First-principles data

Within HSE06 + SOC, holes in SrZrGe2O7 [C2] is found to have a S (300 K, doping 1e+18 cm⁻³) of 672 μV/K, a S (300 K, doping 1e+19 cm⁻³) of 475 μV/K, a S (300 K, doping 1e+20 cm⁻³) of 282 μV/K and a S (300 K, doping 1e+21 cm⁻³) of 124 μV/K. Within HSE06 + SOC, electrons in BaCO3 [R3m] is found to have a S (900 K, doping 1e+18 cm⁻³) of -692 μV/K, a S (900 K, doping 1e+19 cm⁻³) of -494 μV/K, a S (900 K, doping 1e+20 cm⁻³) of -300 μV/K and a S (900 K, doping 1e+21 cm⁻³) of -134 μV/K. K3P11 [Pbcn] was studied in r2SCAN+rVV10, where its gravimetric heat capacity at constant volume (298 K) equals 0.661 J g⁻¹ K⁻¹. CoAsO4 [I41md] (600 K) was studied in r2SCAN+U, where its heat-carrier mean free path (median) equals 27 nm, its median heat-carrier speed equals 5.0 km s⁻¹ and its κ-weighted median phonon relaxation time equals 5.4 ps. Within DFT-r2SCAN, BiTiNbO6 [P1] (remark: signs depend on the cell's orientation) is found to have an electro-optical coefficient r13 of -3.86 pm/V, an electro-optical coefficient r42 of -3.57 pm/V, an electro-optical coefficient r22 of 3.13 pm/V, an electro-optical coefficient r23 of -2.73 pm/V, an electro-optical coefficient r32 of 2.38 pm/V and an electro-optical coefficient r63 of 2.25 pm/V. c-BN was studied in DFT-r2SCAN, where its B rms displacement ⟨u²⟩^(1/2) per Cartesian component at 0 K equals 4.4 pm, its B rms displacement ⟨u²⟩^(1/2) per Cartesian component at 300 K equals 4.8 pm, its N rms displacement ⟨u²⟩^(1/2) per Cartesian component at 0 K equals 4.0 pm and its N rms displacement ⟨u²⟩^(1/2) per Cartesian component at 300 K equals 4.4 pm. chalcopyrite AgAlTe2 was studied in r2SCAN and r2SCAN+rVV10, where its high-frequency relative permittivity equals 7.62, its ionic contribution to the dielectric constant equals 1.80, its refractive index equals 2.76, its refractive index anisotropy (Δn) equals 0.032, its sub-bandgap reflectance equals 0.219 and its αe equals 19.9 Å³ per formula unit. Cu2SiTe2Se [Cmc21] (300 K) was studied in DFT-r2SCAN, where its ω at 50% κph accumulation (100 nm grains) equals 45 cm-1 and its ω at 90% κph accumulation (100 nm grains) equals 102 cm-1. Within r2SCAN+rVV10, Cs2HgO2 [I4/mmm] is found to have a per-axis rms displacement of Cs atoms from equilibrium at 0 K of 0.047 Å, a per-axis rms displacement of Hg atoms from equilibrium at 0 K of 0.042 Å and a per-axis rms displacement of O atoms from equilibrium at 0 K of 0.074 Å. AuAsSe [Pca21] was studied in HSE06 + SOC, where its undoped electrical conductivity over relaxation time along the a axis at 600 K equals 0.0097 ×10¹⁸ per Ω m s, its undoped electrical conductivity over relaxation time along the a axis at 900 K equals 0.17 ×10¹⁸ per Ω m s, its σb/τ (undoped, 600 K) equals 0.0063 ×10¹⁸ per Ω m s, its σb/τ (undoped, 900 K) equals 0.12 ×10¹⁸ per Ω m s, its relaxation-time-normalized electrical conductivity of the undoped crystal parallel to the c axis at 600 K equals 0.011 ×10¹⁸ per Ω m s and its relaxation-time-normalized electrical conductivity of the undoped crystal parallel to the c axis at 900 K equals 0.18 ×10¹⁸ per Ω m s. Within r2SCAN+U, BiFeIn2O6 [R3] (300 K) is found to have an ω at 50% κph accumulation (100 nm grains) of 56 cm-1 and an ω at 90% κph accumulation (100 nm grains) of 201 cm-1. Within DFT-r2SCAN, CuRhO2 [P63/mmc] (at 300 K) is found to have a frequency at 50% cumulative lattice thermal conductivity of 91 cm-1 and a frequency at 90% cumulative lattice thermal conductivity of 218 cm-1.